sphalerite-type BeO with Zn occupying 16.7% of the cation sublattice, relaxed lattice parameters and positions (zero stress), one Be₄₀Zn₈O₄₈ SQS, no configurational averaging
functional: r2SCAN+rVV10
average Bader charge of Be: 1.76 e
average Bader charge of Zn: 1.27 e
average Bader charge of O: -1.68 e

fluorinated (110)-oriented rutile SnO₂ with a surface fluorine concentration of 9.3 atoms nm⁻², reaction Sn* + 4 F* + 4 SiBr4(g) → Sn vacancy + SnBr4(g) + 4 SiFBr3(g) at a top Sn atom (originally bonded to 5 O and 1 F), simulation cell with a 1.29 nm² cross-section parallel to the surface
functional: HSE06-D3(BJ)//r2SCAN+rVV10
remark: r2SCAN+rVV10 missed its lab check on which materials etch; sensitive to the slab's thickness
ΔE_rxn per atom removed (overall reaction): 1.50 eV

amorphous In-Zn oxide (In:Zn = 1:1), H atom (neighbours Zn at 1.60 Å (which has 3 O), In at 2.02 Å (4 O), Zn at 2.09 Å (4 O); nearest O at 2.44 and 2.44 Å) at an O vacancy with one H 2.3 Å away (charge -1; as H on metal; the missing O was bonded to 1 In and 3 Zn; the metals nearest to the vacant site are In at 1.5 Å, Zn at 1.7 Å, Zn at 1.9 Å, Zn at 2.4 Å and Zn at 3.4 Å)
functional: LAK on r2SCAN geometries
remark: such values missed their lab check, which had only other elements; a learned potential made the glass; it may ionize in a larger cell; metals trap two of the electrons, and in HSE06 such forms are almost never as stable as charge +1
quadrupolar coupling C_Q(²H): 0.073 MHz
ηQ: 0.22

Ge(111), with one H on each top Ge atom, reaction Ge-H* + InMe3 → Ge-InMe2* + CH4 (ligand exchange on a hydrogen-ended surface), 1.25 nm² cell
functional: r2SCAN+rVV10
bond distance of the new In-Ge bond in the product state: 2.63 Å

thermal ALD of Cu on Cu(111) from [Cu(iPr-amd)]2, then O2, then NH3, doses: 10 Pa for 2 s then 100 Pa for 10 s then 100 Pa for 10 s, with 5 s purges, iPr-amd: N,N'-diisopropylacetamidinate
functional: a mean-field microkinetic model on RPBE//rev-vdW-DF2 (worse than guessing on published processes)
remark: this model missed its lab check; the precursor already loosens a ligand as it lands; the model has no sink for the precursor's carbon, so any that stays limits growth; saturation is unsure, as dense layers rebuild the surface; no growth of Cu; that may be false, as this functional puts deposition too far uphill
net GPC (Cu, 300 °C): 0.00 atoms/nm²

rock salt Zn0.67Mg0.33O with Y on 12.5% of the cation sites and compensating vacancies on 6.25% of the cation sites, stress-free, one quasi-random Zn23Mg16Y6O48 cell
functional: DFT (LDA)
remark: the same calculation in r2SCAN+rVV10 missed its lab check
ΔE relative to wurtzite: -45.8 meV per formula unit

reaction NiCl2* + H* → NiCl* + HCl* on Ni-terminated δ-Ni2Si(100) (axes b < a < c) precovered with 11.5 H per nm², 1.05 nm² of surface per periodic cell
functional: optB88-vdW//rev-vdW-DF2
remark: the same calculation in rev-vdW-DF2 missed its lab check on clean surfaces' barriers; an adsorbed state may be short-lived; the layer rearranges into a higher form than its reference, and a lower one may exist; the path's real top is probably higher; only an estimate, as no saddle converged
activation energy of the reverse reaction from the separately adsorbed products: 0.74 eV

In-Ga-Zn oxide (amorphous, 1:2:1 metal atomic ratio), O atom (bonded to 2 Ga and 1 Zn; 3.34 Å from the defect) at interstitial H (charge +1; as a hydroxyl; nearest metals Ga at 2.5 Å, Ga at 2.5 Å, Zn at 2.9 Å, In at 3.0 Å and In at 3.9 Å)
functional: DFT-r2SCAN
remark: not checked against measurements; a learned potential made the glass; without the cell's charged background, about 0.2 eV higher per unit of positive charge; with the core hole its sign may differ
initial-state O 1s core-level binding energy shift relative to the O average in the defect-free film: -0.19 eV
O 1s binding energy shift in the initial-state approximation, relative to the same atom without the defect: -0.02 eV

near-interface O vacancy in SiO₂/Si(111), a-SiO₂ side, 0.6 Å from interface 1, site with 2 Si nearest neighbors
functional: DFT-HSE06
remark: one site in one model; one charge is only metastable; this method missed its lab check
thermodynamic charge-state transition energy (+2/0) measured from the valence band top of amorphous SiO₂: 2.94 eV
EC − Et (+2/0, a-SiO₂): 4.53 eV
E(+1/0) − EV, with EV of Si: -0.88 eV
CTL (+1/0) depth below the Si CBM: 2.01 eV
thermodynamic charge-state transition energy (+1/0) measured from the valence band top of amorphous SiO₂: 2.63 eV
EC − Et (+1/0, a-SiO₂): 4.84 eV

SiBN cluster model Si(NH₂)₃-NHBH₂ in the intermediate state of its Si–N bond-breaking reaction with HF₂⁻ in water, 3 further explicit waters, etchant at 1 mol/L, associative path; at this point: adduct
functional: ωB97M-V/SMD//B3LYP-D4
WBI of the Si–N bond to the leaving group: 0.59
central Si atomic charge (IAO): 1.74 e
IAO charge on the leaving N: -0.92 e
Si-F Wiberg bond order (new bond): 0.32

4H-SiC [P63mc], vanadium (V, which isn't a vacancy) on Si's site next to a vacancy of C, on the hexagonal site of C and the hexagonal site of Si, net spin 0 μB at charge -1 and 1 μB at charge -2, in a metastable form at charge -2
functional: DD-r2SCAN
remark: such barriers missed their lab check, and real ones can be far lower
Marcus barrier for electron capture in charge state -1: 0.11 eV

an intermediate of the gas-phase ligand exchange Hf(CH3O)2(CH3)2 + Al(CH3)3 → Hf(CH3O)(CH3)3 + Al(CH3O)(CH3)2, singlet, with both the old and the new bonds
functional: PW6B95-D3(BJ)//ωB97X-D3(BJ)
remark: not checked against measurements
relative enthalpy at 298 K (vs. separated reactants): -105.7 kJ mol⁻¹